amorphous In-Ga-Zn oxide (In:Ga:Zn = 2:1:3), 36 Zn atoms, defect-free, quenched sample 7 by r2SCAN meta-GGA (remark: not checked against measurements; a learned potential made the glass) → site-averaged Zn 1s binding energy shift ΔEB neglecting final-state effects for the 30 atoms with a first coordination shell of 4 O, relative to the overall Zn average 0.00 eV, site-averaged Zn 1s binding energy shift ΔEB neglecting final-state effects for the 5 atoms with a first coordination shell of 5 O, relative to the overall Zn average -0.08 eV